Calculated properties

Calculations on the metathesis reaction W(CH₃)₆ + Si₂H₆ → WH(CH₃)₅ + CH₃SiH₂SiH₃ in the gas phase with ωB97X-D3(BJ) yield a W-C distance (reacting bond in the first reactant) of 2.13 Å, a W-C Mayer bond order (reacting bond in the first reactant) of 1.09, a Hirshfeld charge on the W in the first reactant of 0.64 e, a Si-H distance (reacting bond in the second reactant) of 1.49 Å, a Si-H Mayer bond order (reacting bond in the second reactant) of 0.95 and a Hirshfeld charge on the Si at the reaction site in the second reactant of 0.2 e. Calculations on the gas-phase protolysis WH2Cp2 + CH3SH → WH2(CH3S)Cp + CpH with ωB97X-D3(BJ) yield a W-C distance (reacting bond in the first reactant) of 2.22 Å, a W-C Mayer bond order (reacting bond in the first reactant) of 2.46, a Hirshfeld charge on the W in the first reactant of 0.17 e, a H-S distance (reacting bond in the second reactant) of 1.34 Å and a H-S Mayer bond order (reacting bond in the second reactant) of 0.98. Calculations on the metathesis reaction WF₆ + Ga(CH₃)₃ → W(CH₃)F₅ + Ga(CH₃)₂F in the gas phase with ωB97X-D3(BJ) yield a W-C distance (new bond in the first product) of 2.11 Å, a W-C Mayer bond order (new bond in the first product) of 1.09, a Hirshfeld charge on the W in the first product of 0.93 e, a Ga-F distance (new bond in the second product) of 1.78 Å, a Ga-F Mayer bond order (new bond in the second product) of 0.93 and a Hirshfeld charge on the Ga in the second product of 0.59 e.